Calculations on gaseous MoH4⁻ (quartet, anion of: molybdenum tetrahydride) with ωB97M-V//ωB97X-D3(BJ) yield a ΔE_elec (doublet − quartet) of 0.31 eV. Calculations on an O atom (bonded to 2 Si at 1.63 to 1.65 Å with an angle of 133°; 3.0 Å from the defect's centre; 1.4 Å into the amorphous SiO2 from the interface) at a Si dangling bond (backed by three Si, a centre of the Pb family) with P in place of the Si (charge 0; 0.8 Å into the Si from the interface) in a stack of SiO2 on Si(001) (model 3) with HSE06 ΔSCF (remark: atoms' shifts narrowly missed their lab check; one small model of the interface) yield an O 1s binding energy shift relative to the average inside the defect-free amorphous SiO2 of -0.77 eV. With r²SCAN, we obtain for Be on Ga's site at the Ga core of the 30° Shockley partial in GaAs in F-43m (Burgers vector 1/6⟨112⟩, line along ⟨110⟩, glide plane (111), core structure: glide set, with its core atoms paired along the line, one defect per 16.0 Å of line) (remark: this method missed its lab check in Si; includes the potential of a charged line, which depends on the cell) a segregation energy from the bulk (charge state -1) to the dislocation core (charge state +1), Fermi level at mid-gap, sign chosen so that positive means attraction of 0.14 eV and a defect–dislocation interaction energy at defect charge q = -1, with attraction counted as positive of -0.10 eV. With r²SCAN, we obtain for Pd2Zn in Pnma (r2SCAN structure, axes b < a < c) a ρ₀λ product along a (constant mean free path approximation) of 14.1 ×10⁻¹⁶ Ω m², a (ρ₀λ)_b, constant mean free path of 26.3 ×10⁻¹⁶ Ω m², a ρλ along the c axis at constant λ of 15.0 ×10⁻¹⁶ Ω m² and a ρ·λ (constant-MFP model, with ρ taken as 3/Tr σ) of 17.1 ×10⁻¹⁶ Ω m². Calculations on polar o-ZrO2 with 3.12% of the cations replaced by Ba and 1.56% of the O sites left vacant as compensation ((001) layer biaxially strained by +3%, one Zr31BaO63 quasirandom cell, no configurational averaging) with HSE06 on r2SCAN+rVV10 geometries (remark: not checked against measurements) yield a calculated energy band gap (counting any defect levels) of 5.1 eV. With r2SCAN+rVV10, we obtain for the band of the Zr-F stretch of F bonded to Zr (6 modes per cell) on fluorinated monoclinic ZrO2(-111), with 18.0 F per nm² (A_cell = 1.3 nm²) a mean internuclear distance r of the bonds taking part in the stretch of 1.892 Å and a Cartesian harmonic force constant k coupling the two atoms along their bond of 22.6 eV/Å². With B3LYP-D4/C-PCM, we obtain for the second saddle point along the reaction coordinate for Ga–P cleavage by OH⁻ in water (GaP modeled as a Ga(OH)2(H2O)-PH2 cluster) (1 further explicit water, etchant at 1 mol/L, hydrolysis; at this point: H transfer) a Ga–P(leaving group) distance of 4.169 Å and an imaginary-mode frequency νi (magnitude) of 667 cm⁻¹. With r²SCAN, we obtain for an O atom (bonded to 2 In and 1 Zn; 4.00 Å from the defect) at an O vacancy (charge +2; the missing O was bonded to 3 Ga; nearest metals Ga at 1.7 Å, Ga at 2.1 Å, Ga at 2.7 Å, Ga at 2.7 Å and In at 3.3 Å) in amorphous InGaZnO4 generated with a cooling rate of 3 K/ps (remark: not checked against measurements; a learned potential made the glass; includes a lasting rearrangement of the glass; without the cell's charged background, about 0.2 eV higher per unit of positive charge; with the core hole its sign may differ) an O 1s XPS binding energy shift (initial-state approximation) referenced to the mean of all O sites in the defect-free film of -0.51 eV and an O 1s binding energy shift in the initial-state approximation, relative to the same atom without the defect of -0.27 eV. Calculations on a C atom (bonded to H, 2 C and Ir; C-C 1.43 Å, C-Ir 2.24 Å; one of 2 alike) of gaseous (1,5-cyclooctadiene)(ethylcyclopentadienyl)iridium (Ir(EtCp)(cod)) (isolated, in vacuum) with PBEsol ΔSCF on r2SCAN+rVV10 geometries (remark: its lab check passed, but lacked some of these elements) yield a C 1s core ionization energy (vacuum-level reference, calibrated using one measured peak) of 290.03 eV and a shift in C 1s core ionisation energy relative to carbon attached to 4 H in CH4 gas of -0.81 eV. With r2SCAN+rVV10 on rescaled PBEsol geometries, we obtain for the step along [011] on the (100) surface of Al in Fm-3m (unreconstructed, one layer high, from the vicinal (11 -1 1) surface with terraces 15.6 Å wide) (remark: such dipoles came out smaller than the few measured ones) a step dipole per period along the edge (positive values lower the work function) of 0.075 D. Calculations on the pre-reactive complex in the gas-phase reaction of RhCl(CO)2 with (CH3)3CNH2 forming Rh((CH3)3CNH)(CO)2 and HCl (S = 0) with ωB97X-D3(BJ) yield a scissile Rh–Cl bond distance of 2.33 Å, a Mayer bond order (MBO) of the Rh–Cl bond cleaved during the reaction of 0.70, a scissile H–N bond distance of 1.02 Å, a Mayer bond order (MBO) of the H–N bond cleaved during the reaction of 0.93, a rhodium–nitrogen distance for the bond that the reaction forms of 2.13 Å and a Rh-N Mayer bond order (bond formed by the reaction) of 0.40. With HSE06 ΔSCF on r2SCAN+rVV10 geometries, we obtain for a surface Si atom (bonded to O and 2 C, and to N of the adsorbate; 1.2 Å below the adsorbate-free surface's top heavy atom) beside reacted Sn(NMe2)4 (split into C4H12N2Sn (with no bond to the surface), C2H6N (on Si) and C3H9N (with CH3 from the slab, with no bond to the surface)) on trimethylsilylated α-cristobalite SiO2(101) (2.4 OSiMe3/nm², 2.4 OH/nm²) (θ = 0.61 nm⁻²) (remark: its lab check passed, but had no case like this; one of several forms of this termination; other products may be lower) a Si 2p3/2 BE (vs. E_vac of the adsorbate-free surface, one-point calibration to experiment) of 105.71 eV and a ΔEB(Si 2p3/2) relative to the substrate line of -2.16 eV. With ωB97X-D3(BJ), we obtain for the transition state of the gas-phase addition RuOF4 + HCl → Ru(OH)ClF4 (singlet path) (remark: a structure keeps a stray imaginary mode; spin-contaminated) an interatomic distance R(H-Cl) of the cleaving bond of 1.65 Å, an order of the breaking hydrogen-chlorine bond from Mayer analysis of 0.40, an interatomic distance R(Ru-Cl) of the incipient bond of 2.46 Å, a Mayer bond index for the forming Ru-Cl bond of 0.79, an interatomic distance R(H-O) of the incipient bond of 1.14 Å and a Mayer bond index for the forming H-O bond of 0.52. Calculations on tetragonal (P42/nmc) HfO2 with Gd on 3.12% of the cation sites and Ta on 3.12% of the cation sites (stress-free, one quasi-random Hf30GdTaO64 cell) with DFT-LDA (remark: not checked against measurements; 4f levels left out) yield a calculated energy band gap (counting any defect levels) of 3.9 eV. With PBE0-D3(BJ), we obtain for the gas-phase reaction GeF2 → GeF + F a r(Ge-F), leaving ligand, reactant geometry of 1.742 Å, a Wiberg-Mayer bond order to the leaving group (total) of 0.76, a relaxed force constant of the bond that breaks of 398 N/m, a QTAIM charge of the leaving ligand in the reactant of -0.73 e and an electronic dissociation energy with fragments kept at their geometries in the reactant of 545 kJ mol⁻¹. Calculations on an interstitial argon atom (Ar_{i}) in C in Fd-3m with DD-RSH-CAM (remark: the carriers may be the host's own; a lower state may be missing; this method missed its lab check) yield a most positive stable charge state of 2 e and a minimum stable charge q_min of 0.00 e. Calculations on the reaction Si-O + NH3 → Si-NH2 + H-O of one molecule with one Si-O bond in SiOCN (amorphous, 11 at% H, model formula Si40O40N18C10H14) (one bond chosen as representative, 1.62 Å long, coordination 3 O + 1 N at the attacked Si and 2 Si at the leaving O, angle at that O 120°) with PBE0-D3(BJ) on r2SCAN+rVV10 geometries (remark: not checked against measurements; the glass is a bond-switching model) yield a pre-reaction complex (PRC) formation energy from the free gas molecule and the empty glass host of -0.62 eV. Calculations on a free-standing (110) slab of polar orthorhombic (Pca21) Hf0.5Zr0.5O2 with 8 cation layers (polar axis along c, alternating Hf and Zr planes, 3 HCl adsorbed per 37 Å² surface cell on each side) with r2SCAN on r2SCAN+rVV10 geometries (remark: not checked against measurements) yield a surface energy (mean of both faces, relative to the crystal and free HCl at 0 K) of -0.3 J/m^2, a relative energy ΔE taking the bulk m-phase (P21/c) and isolated HCl at 0 K as zero of -33.6 meV per cation, a parent-crystal ΔE vs. bulk monoclinic (P21/c) of 55.3 meV per cation and an adsorption energy per HCl relative to the bare film (negative if favorable) of -1.556 eV. With RPBE//r2SCAN+rVV10, we obtain for the etch step (*Si)Si(OH)3 + H2O(g) + H2O(g) → *SiH + H2O(g) + Si(OH)4(g) (H2O breaking the last Si-Si back bond, with a second H2O as the proton's relay; once the site has reacted with 2 H2O) on H-Si(111) surface with each top Si atom singly terminated (1.15 nm² slab model) (remark: r2SCAN+rVV10 missed its lab check on barriers; may include the relief of strain in an etched pit) a reverse activation barrier measured from an intermediate state of 2.66 eV. With r²SCAN, we obtain for an interstitial chlorine atom (Cl_{i}) in YAG (Y3Al5O12) in Ia-3d (remark: the guest may have taken a host atom's site; this charge state isn't settled) a chlorine Bader net charge at a total defect charge of -1 of -0.85 e. Calculations on the reaction Mo(C6H6)2* + O* → Mo(cyclo[CCHCHCHCHCH])(C6H6)* + OH* on Mo(110) precovered with 9.1 O per nm² (lateral cell area: 1.75 nm²) with harmonic transition-state theory on optB88-vdW//rev-vdW-DF2 (remark: the same calculation in rev-vdW-DF2 missed its lab check on clean surfaces' barriers; the barrier may be far too high, as the path may not begin at the reactant's lowest pose; may be too fast, as any rise to the separated fragments isn't counted) yield a log₁₀(k1/s⁻¹), forward step, per site with θ = 1 for each adsorbed reactant, T = 200 °C of -4.1, a log₁₀(k1/s⁻¹), forward step, per site with θ = 1 for each adsorbed reactant, T = 300 °C of -1.1 and a log₁₀(k1/s⁻¹), forward step, per site with θ = 1 for each adsorbed reactant, T = 400 °C of 1.0. Calculations on H_i near the a-HfO2/a-InGaZn4O7 interface (amorphous InGaZn4O7 layer, 3.4 Å away from interface 1, bonded to 1 oxygen when the charge is +1 and to 2 zinc when it is -1) with r²SCAN (remark: one site in one model; a metastable level in HSE06; the glass itself may hold the carrier; a charge may be bound only by the small cell; the same calculation in HSE06 missed its lab check) yield a Fermi level above the amorphous InGaZn4O7 VBM at which charge states 0 and -1 have equal formation energy of 0.67 eV. With r2SCAN+rVV10, we obtain for the reaction Ge2H6(g) + Cl* → GeH3* + GeH3Cl(g) (exchange with a surface group; the two bonds swap partners) at a surface Ge atom next to Si on Cl/Si(001)-(2×1) (lateral cell area of 2.36 nm²) (remark: not checked against measurements) an adsorption energy of the reactant before it reacts (negative values mean binding) of -0.23 eV, an energy of the separated products relative to the separated reactants of -0.28 eV and a reaction energy excluding product desorption (separated reactants to adsorbed products) of -0.21 eV. Calculations on Ge–O scission by HF2⁻(aq) in the Ge(OH)2F-OSiH3 cluster representing the oxide of SiGe (with 3 extra explicit water molecules and 1 M etchant, via an associative route) with B3LYP-D4/C-PCM (remark: this method missed its lab check) yield a G(top) − G(bottom) at 25 °C for the two points that set the ωB97M-V barrier of 31.8 kJ mol⁻¹. With ωB97M(2)//PBE0-D3(BJ), we obtain for the gas-phase reaction AsH2(NEtMe) → AsH2 + NEtMe (remark: not checked against measurements) a bond dissociation enthalpy (BDE) at 298 K of 230.7 kJ mol⁻¹. With LAK on r2SCAN geometries, we obtain for an O atom (bonded to 1 In and 2 Ga at 1.93 to 2.13 Å) in amorphous In-Ga mixed oxide with a molar In-to-Ga ratio of 3:1 (pristine, quenched model 1) (remark: such values missed their lab check; a learned potential made the glass) a ¹⁷O QCC (C_Q) of 4.92 MHz. Calculations on ScZn2 in P6_3/mmc (at the r2SCAN equilibrium geometry) with LAK yield an average carrier speed at the Fermi level of 3.24 ×10⁵ m/s. Calculations on a free pair of neutral iron and rhenium atoms (lowest state identified, atoms colliding head-on, vs. initial relative kinetic energy) with scalar-relativistic Hartree-Fock (remark: not checked against measurements; lacks spin-orbit coupling, which matters here) yield a closest-approach distance at 10 eV of 1.695 Å, a closest-approach distance at 30 eV of 1.338 Å and a closest-approach distance at 100 eV of 1.063 Å. With ωB97M(2)//PBE0-D3(BJ), we obtain for the gas-phase reaction W(NEt2)6 + H2O → W(NEt2)5(OH) + HNEt2 (remark: not checked against measurements; the barrier from the reactants' complex may be much higher) a one-step enthalpic barrier at 298 K, measured from the isolated reactants of 221.3 kJ mol⁻¹. With HSE, we obtain for a-In-Ga-Zn-O (In:Ga:Zn = 5:1:6) containing an F_i defect (site occupied as fluoride at defect charge -1, F shared by two Zn cations 1.98 and 2.02 Å away, electron chemical potential at the CBM, ½F2 reference state) (remark: a learned potential made the glass; not checked against measurements; one site in one model) an energy of formation for charge state -1 of -3.08 eV. With DFT-LDA, we obtain for AlN, layered hexagonal, buckling suppressed by constraint, B dopant on 12.5% of cation sites (no applied stress, one SQS realization with cell contents Al42B6N48) (remark: not checked against measurements) a relative energy with respect to the wurtzite phase of 274.2 meV per formula unit. Calculations on methoxo(methyl)bis(methylcyclopentadienyl)hafnium adsorbed on a full inhibitor layer of acetic acid (bound by AcOH + NH2* → C2H3O2* + NH3; 4.3 per nm²) on non-crystalline Si3N4 with 4.3 surface NH2 and 4.3 surface NH per square nanometer (1.16 nm² slab cell, gas phase at 10 Pa) with transition-state theory on r2SCAN+rVV10 (remark: not checked against measurements; one patch of a glass that a learned potential made; the slab has a lower form; with estimated vibrations) yield a log10 θ_mol,eq (fractional, non-reactive) at 250 °C of -7.5.